DFT results

We ran DD-PBE0 on HSE06 geometries on Sc on Hf's site next to Ta on Hf's site in monoclinic HfO2 (space group P21/c) (charge +1, spin 1/2, about C1 symmetry, nucleus: Hf with 7 O at 2.04 to 2.24 Å, 2.24 Å from the atom with the most spin) (remark: the isotropic part lacks core polarization) and found that its isotropic component of the ¹⁷⁷Hf hyperfine tensor is -13.8 MHz and its ¹⁷⁷Hf anisotropic hyperfine parameter b (A∥ = a + 2b) is -0.64 MHz.

We ran r2SCAN on HSE06 geometries on N on O's site next to Sr on Hf's site in HfZrO4 (space group Pc) (polar orthorhombic phase, Hf and Zr in alternate (001) planes, charge +2, spin 1/2, on the O site with 2 Hf and 1 Zr at a mean 2.11 Å, about C1 symmetry, nucleus: Hf with 7 O at 2.01 to 2.35 Å and 1 N at 2.65 Å, 2.65 Å from the atom with the most spin) (remark: the isotropic part lacks core polarization) and found that its isotropic component of the ¹⁷⁷Hf hyperfine tensor is 2.76 MHz and its ¹⁷⁷Hf anisotropic hyperfine parameter b (A∥ = a + 2b) is 0.60 MHz.